Computed values

According to HSE06 on r2SCAN geometries, CdTe (F-43m) at a substitutional Li doping level of 9.0×10²⁰ cm⁻³ (Cd-site dopant fraction x = 6.25%) (neutral dopant repeated periodically, cell clamped at the dopant-free r2SCAN+rVV10 lattice, SO coupling ignored) (remark: this method missed its lab check) has an absorption-edge blueshift of 0.498 eV, a hole optical effective mass of 0.640 m_e and an unscreened plasma energy ħω_p of 1.39 eV.
According to transition-state theory on r2SCAN+rVV10, the reaction Na-O + H2 → Na-H + H-O of one molecule with one Na-O bond in amorphous Na2Si2O5 (at one 2.41 Å bond picked for a low transition state, with the attacked Na bonded to 4 O, and the leaving O to 1 Si and 4 Na at angles of 76°, 89°, 112° and 137° to the bond) (remark: not checked against measurements; a learned potential made the glass; other bonds change too; includes the molecule's move from another atom, where it may react more easily; no tunnelling or back reaction) has a log10 of the attempt frequency in s⁻¹ at 25 °C, including the zero-point energy factor of 12.4, a log10 of the attempt frequency in s⁻¹ at 400 °C, including the zero-point energy factor of 12.5 and a log10 of the attempt frequency in s⁻¹ at 900 °C, including the zero-point energy factor of 12.5.
At the HSE06 on r2SCAN geometries level, a Zn atom (bonded to 4 O; 3.95 Å from the defect) at interstitial H (charge -1; as a hydroxyl; nearest metals Zn at 2.4 Å, Ga at 2.6 Å, Zn at 2.6 Å, Ga at 2.6 Å and Zn at 3.0 Å) in amorphous Ga-Zn oxide (Ga:Zn = 1:2) (remark: such values missed their lab check; a learned potential made the glass; metals trap two of the electrons, and in HSE06 such forms are almost never as stable as charge +1) shows a ⁶⁷Zn quadrupole coupling constant (C_Q) of -39.6 MHz.
According to rev-vdW-DF2, a parallel bilayer of CdI2-type ZnBr2 on GaSe in AbbA CaB stacking (stacking sequence read from the bottom up, capital letters denote anions, lattice-matched by strain) (remark: not checked against measurements) has a calculated energy gap of 1.81 eV.
At the LDA on r2SCAN+rVV10 geometries level, a free-standing (100) slab of tetragonal (P42/nmc) Hf0.5Zr0.5O2 with 8 cation layers (indexed using lattice parameters 3.6, 3.6 and 5.2 Å, alternating planes of hafnium and zirconium, uptake of 1 HCl per 37 Å² cell on each face) (remark: not checked against measurements) shows a surface energy (mean of both faces, relative to the crystal and free HCl at 0 K) of 0.57 J/m^2, a total energy referenced to the bulk monoclinic (P21/c) crystal and isolated HCl molecules at T = 0 K of 249.4 meV per cation and a parent bulk phase energy with the monoclinic (P21/c) bulk set to zero of 84.5 meV per cation.
According to ωB97M-V//ωB97X-D3(BJ), the product complex of the gas-phase ligand exchange Co(tmeda)Cl2 + SiH2I2 → Co(tmeda)ClI + SiH2ClI (quartet; tmeda: tetramethylethylenediamine) (remark: not checked against measurements) has a 298 K enthalpy referenced to the isolated reactants of -55.1 kJ mol⁻¹.
At the DD-PBE0 on HSE06 geometries level, an Ag dopant on an Al site (Ag_Al) in wurtzite aluminum nitride in P63mc, #186 (charge -1, spin 1/2, about C3v symmetry, nucleus: N with 3 Al at 1.86 to 1.87 Å and 1 Ag at 2.14 Å, with the most spin) shows a ¹⁴N isotropic hyperfine coupling constant of 20.9 MHz, a ¹⁴N anisotropic hyperfine constant b (A∥ = a + 2b) of 18.7 MHz, a ¹⁴N NQCC of 3.47 MHz and an atomic spin population (Voronoi partitioning) of 0.370 electrons.
At the DFT (r2SCAN) level, an O atom (neighbours Ga at 1.86 Å (which has 4 O), Ga at 1.88 Å (4 O), Ga at 1.89 Å (3 O); 3.09 Å from the defect) at an O vacancy with one H 3.6 Å away (charge 0; as H on metal; the missing O was bonded to 3 In and 1 Ga; the metals nearest to the vacant site are Zn at 1.7 Å, Ga at 1.8 Å, In at 2.5 Å, Zn at 2.9 Å and Zn at 3.5 Å) in amorphous phase of In-Ga-Zn-O with 3:1:2 cation stoichiometry (remark: a learned potential made the glass; this form is never the stable one in HSE06) shows a s contribution to the local spin moment in the PAW sphere of 0.007 electrons and a p-orbital spin population in the atom's PAW sphere of 0.043 electrons.
According to RPBE at r2SCAN's lattice, a Ge dopant on a Ga site complexed with a C dopant on an O site (Ge_Ga–C_O) in β-gallia (charge 0, at a 3-fold site of O and a 4-fold site of Ga, C1 symmetry, local vibrational mode: the 2nd highest of 2) (remark: its lab check passed, but had no case like this; may lie within the host's longitudinal optical band) has a harmonic vibrational frequency of 847 cm⁻¹.
At the transition-state theory on RPBE//r2SCAN+rVV10 level, the reaction O-H* + O-WCl5* → (O)2WCl4* + HCl (later ligand exchange; following O-H* + WCl6 → O-WCl5* + HCl; the grafted W is bonded to one O of the surface) on amorphous SiO2 with an areal OH density of 4.1 groups/nm² (in-plane supercell area 1.45 nm²) (remark: r2SCAN+rVV10 missed its lab check on barriers; may be largely strain; one patch of a glass that a learned potential made) shows a log10 k (k in s⁻¹) at 100 °C of -13.9, a log10 k (k in s⁻¹) at 200 °C of -8.4, a log10 k (k in s⁻¹) at 300 °C of -4.9 and a log10 k (k in s⁻¹) at 400 °C of -2.4.
According to DFT (r2SCAN), an O atom (bonded to 3 In and 1 Ga; 3.58 Å from the defect) at an O vacancy (charge +2; the missing O was bonded to 3 In and 1 Ga; nearest metals In at 2.3 Å, Ga at 2.4 Å, In at 2.5 Å, In at 3.2 Å and Ga at 3.5 Å) in In-Ga-O in the amorphous phase (In:Ga at. ratio 2:1) (remark: not checked against measurements; a learned potential made the glass; without the cell's charged background, about 0.2 eV higher per unit of positive charge; with the core hole its sign may differ) has an initial-state O 1s core-level binding energy shift relative to the O average in the defect-free film of 0.55 eV and an initial-state O 1s core-level binding energy shift relative to the same atom in the defect-free structure of 0.07 eV.
At the rev-vdW-DF2 level, solid Er(C11H20N2)(C11H19N2)3 (C11H20N2 has SMILES CC(C)(C)c1cc(C(C)(C)C)[nH]n1, C11H19N2 has SMILES CC(C)(C)c1cc(C(C)(C)C)[n-]n1) (molecular crystal, space group P21/c, Z = 4 in the primitive cell) shows a ρ_calc of 1.269 g/cm³ and a unique-axis cell parameter of 10.418 Å.
At the RPBE//r2SCAN+rVV10 level, the etch step (*Si)GeCl3 + *Ge-Cl → *Si + *Ge + GeCl4(g) (GeCl4 leaving, with a neighbour's Cl; once the site has reacted with 2 Cl2) on Si0.5Ge0.5(100)-(2×1), with one Cl on each dimer atom (at the Ge that starts bonded to Cl at 2.18, Cl at 2.18, Cl at 2.19, Cl at 2.78 and Si at 2.53 Å, whose 2.53 Å bond breaks, 1.22 nm² cell) (remark: r2SCAN+rVV10 missed its lab check on desorption; includes the strain of a crowded layer; may include the relief of strain in an etched pit; one random arrangement of the alloy) shows an energy of reaction to form the isolated products of -3.10 eV and a desorption energy E_des of the volatile product of -0.69 eV.
At the rev-vdW-DF2//r2SCAN+rVV10 level, the reaction 1/2 O2(g) → O(surface) on Ge(110) surface with each top-layer Ge bonded to one H, after 8.8 O/nm² are adsorbed (1.36 nm² slab cell) (remark: r2SCAN+rVV10 missed its lab check on metals) shows a ΔEr averaged over coverage from 0 to this value of -2.72 eV and a mean differential reaction energy over the coverage step from 4.4 per nm² to this coverage of -2.69 eV.
At the PBEsol on HSE06 geometries level, an O vacancy with added N (charge -1; 0.9 Å into the amorphous InGaZn4O7 from the interface; nearest its centre are N at 0.0 Å, Ga at 1.9 Å and Zn at 2.0 Å) in a stack of amorphous HfO2 on amorphous InGaZn4O7 (remark: atoms' shifts narrowly missed their lab check; one small model of the interface) shows a change in O 1s binding energy on introducing the defect (initial-state model, single atom, higher in value of 2 kinds of site 3.5 Å from the defect centre) of -0.06 eV.
At the HSE06 ΔSCF on r2SCAN geometries level, an In atom (with a share of the trapped electrons; neighbours O at 2.14, 2.19 and 2.22 Å; nearest metal In at 2.86 Å; 1.79 Å from the defect) at an O vacancy (charge 0; the missing O was bonded to 3 In and 1 Zn; nearest metals In at 1.8 Å, In at 2.0 Å, Zn at 2.5 Å, In at 2.7 Å and In at 3.5 Å) in amorphous In-Zn oxide (In:Zn = 1:3) (remark: not checked against measurements; a learned potential made the glass; it may ionize in a larger cell) shows an In 3d BE shift vs. mean In BE of the defect-free film of -0.58 eV.
At the RPBE//rev-vdW-DF2 level, the surface reaction ZrF2* → ZrF* + F* on aluminum-terminated D023-ZrAl3(110) (remark: the saddle has no imaginary mode on a rigid slab) shows a forward barrier Ea,fwd, referenced to the adsorbed reactant of 0.82 eV.
According to hybrid DFT (HSE06), a Ge dopant on a Ga site complexed with a F dopant on a N site (Ge_Ga–F_N) in wurtzite gallium(III) nitride (spin state with total moment 1 μB for defect charge +2 and 0 μB for defect charge +1) (remark: one charge is never the lowest (negative U); the pair isn't bound at some charges; such values missed their lab check) has an emission linewidth at 0 K for electron capture by the +2 charge state of 0.45 eV.
According to DD-PBE0 on HSE06 geometries, a vacant Si site complexed with a B dopant on a Si site (Vac_Si–B_Si) in 3C-silicon carbide in F-43m, #216 (3C polytype, charge -1, spin 1, about Cs symmetry, nucleus: Si with 4 C at 1.85 to 1.90 Å, 3.72 Å from the atom with the most spin, mean of 4 alike) (remark: the ground state is unsure; may be spin-contaminated) has an atomic spin population (Voronoi partitioning) of 0.010 electrons.
According to optB88-vdW//rev-vdW-DF2, the reaction AlCpCl2* → AlCpCl* + Cl* on Al-terminated Ni2Al3(10-11) (remark: this method puts whole depositions too far uphill) has a surface reaction energy ΔE, each adsorbate in its own cell of -0.09 eV.
At the HSE06 at r2SCAN's lattice level, a Si dopant on a Zr site complexed with a Si dopant on a Zr site (Si_Zr–Si_Zr) in monoclinic zirconium oxide in P21/c, #14 (charge +1, C1 symmetry, local vibrational mode: the highest of 3, mainly a stretch of O-Si) (remark: its lab check passed, but had no case like this) shows a harmonic vibrational frequency (72-site supercell, single k-point) of 928 cm⁻¹.
According to DD-PBE0 on HSE06 geometries, interstitial Co in zinc-blende GaAs in F-43m (charge +1, spin 1, about Td symmetry, nucleus: As with 4 Ga at 2.47 to 2.49 Å and 1 Co at 2.83 Å, 2.83 Å from the atom with the most spin, mean of 6 alike) (remark: the isotropic part lacks core polarization) has a ⁷⁵As isotropic hyperfine coupling constant a_iso of 39.0 MHz and a ⁷⁵As dipolar hyperfine coupling A_dip (A∥ = A_iso + 2A_dip) of 3.37 MHz.
According to DFT (r2SCAN), a Zn atom (with a share of the trapped electrons; neighbours O at 1.92, 1.94 and 2.01 Å; nearest metal Zn at 2.47 Å; 4.43 Å from the defect) at interstitial H (charge -1; as a hydroxyl; nearest metals Ga at 2.2 Å, Ga at 2.5 Å, Zn at 2.6 Å, Zn at 2.6 Å and Zn at 2.9 Å) in Ga-Zn-O in the amorphous phase (Ga:Zn at. ratio 1:5) (remark: a learned potential made the glass; it may ionize in a larger cell; metals trap two of the electrons, and in HSE06 such forms are almost never as stable as charge +1) has a defect-induced increase in the s-electron population of the atom's sphere of 0.06.
According to HSE06-D3(BJ)//r2SCAN+rVV10 with a ωB97M-V cluster correction, the reaction N-Ti(NMe2)3* + NH3 + NH3 → N-Ti(NH2)(NMe2)2* + HNMe2 + NH3 (co-reactant's ligand exchange; following N-H* + Ti(NMe2)4 → N-Ti(NMe2)3* + HNMe2; the grafted Ti is bonded to one NH of the surface) on β-Si3N4(0001) with 6.0 NH2 and 6.0 NH per nm² (1.50 nm² cell) (remark: r2SCAN+rVV10 missed its lab check on barriers) has an activation energy from the adsorbed state of 1.01 eV, an energy of the activated complex with the isolated reactants taken as zero of 0.38 eV, an Ea,rev (from adsorbed products) of 0.66 eV and an overall Ea (max. rise from any state to a later state, incl. desorption) of 1.01 eV.
According to HISS, P on Si's site with added H near the interface of Si3N4 on Si(001) (9.3 Å into the Si from interface 1) (remark: one site in one model; the passivant doesn't stay bonded at the defect; its depth differs with its charge; the same calculation in HSE06 missed its lab check) has an Et − Ev (+1/0), Si of 0.55 eV.
At the PBEsol + Landauer transport level, Mn replacing Si at the (101) twin boundary of C54-type TiSi2 (solute coverage 2.49 nm⁻², axes a < b < c) (remark: the same calculation in r2SCAN missed its lab check on pure metals' clean boundaries; what a magnetic solute adds depends strongly on the functional; may not be converged) shows a solute contribution to the specific grain boundary resistance of 0.228 fΩ m², an ASR (area-specific resistance) of 1.20 fΩ m², a mean electron reflection probability of 43.5 % and a ballistic Landauer conductance per unit area of 0.3630 ×10¹⁵ S/m².
At the DD-PBE0 on r2SCAN+rVV10 geometries level, perovskite SrZrO3:Hf (4 Hf_Zr per 8 f.u.) (SQS, no configurational averaging, zero stress, space group: P-1) (remark: not checked against measurements) shows a calculated energy gap of 6.03 eV.
According to G0W0@ωB97X-D3(BJ)//ωB97X-D3(BJ), gaseous ZnMe(NEt2) (name: (diethylamido)(methyl)zinc) (remark: not checked against measurements) has a binding energy of occupied level 14, counted from the highest, with levels of like energy grouped of 19.2 eV, a binding energy of occupied level 15, counted from the highest, with levels of like energy grouped of 20.1 eV, a binding energy of occupied level 16, counted from the highest, with levels of like energy grouped of 21.7 eV, a binding energy of occupied level 17, counted from the highest, with levels of like energy grouped of 22.8 eV, a binding energy of occupied level 18, counted from the highest, with levels of like energy grouped of 24.4 eV and a binding energy of occupied level 19, counted from the highest, with levels of like energy grouped of 27.0 eV.
At the r2SCAN+rVV10//rev-vdW-DF2 level, H2O* → OH* + H* on acac-precovered Ir(211) (1.6 acac/nm²) (1.82 nm² cell, acac: acetylacetonate) (remark: the same calculation in rev-vdW-DF2 missed its lab check on clean surfaces' barriers; the layer has a lower arrangement that the search missed; counts from the reactant's rearranged layer; the top may be too high, as its layer is in a higher form than the reactant's; the search may have missed a lower arrangement of the layer) shows a reverse activation energy relative to the separately adsorbed products of 1.41 eV.
At the r2SCAN+rVV10 level, adsorbed TiCl4 on bare Ag(111) (0.87 intact molecules per nm²) shows a deformation energy of the surface of 0.02 eV, a deformation energy of the adsorbate of 0.22 eV, an interaction energy of the strained adsorbate and surface in the distortion/interaction analysis of -1.13 eV, a non-local van der Waals contribution to the adsorption energy of -0.48 eV, a zero-point energy change upon adsorption (ΔZPE) of -0.01 eV and a highest adsorbate harmonic frequency of 474 cm⁻¹.
At the r2SCAN+rVV10 level, the ligand transfer F* + Ga(CH3)3 → CH3* + GaF(CH3)2, which hands CH3 to a top Zr atom (originally bonded to 6 F) on (100) surface of β-ZrF4 (1.54 nm² slab cell) (remark: this method missed its lab check on barriers; a higher saddle may lie on the way; a lower path may exist) shows an activation energy from the adsorbed state of 0.18 eV, a relative energy of the transition state, with the separated reactants as zero of -0.78 eV and an Ea,rev (from the adsorbed products) of 0.23 eV.
At the DFT (r2SCAN) level, an O atom (bonded to 1 In and 2 Zn; to 2 In and 2 Zn without the defect; 2.53 Å from the defect) at an O vacancy with two H 4.3 Å away (charge 0; as two H on metals; the missing O was bonded to 4 In; the metals nearest to the vacant site are In at 2.2 Å, In at 2.7 Å, In at 2.7 Å, In at 2.9 Å and Zn at 3.0 Å) in amorphous In-Zn oxide (In:Zn = 1:2) (remark: not checked against measurements; a learned potential made the glass; includes a lasting rearrangement of the glass; with the core hole its sign may differ) shows an initial-state O 1s core-level binding energy shift relative to the O average in the defect-free film of -0.39 eV and an initial-state O 1s core-level binding energy shift relative to the same atom in the defect-free structure of -0.43 eV.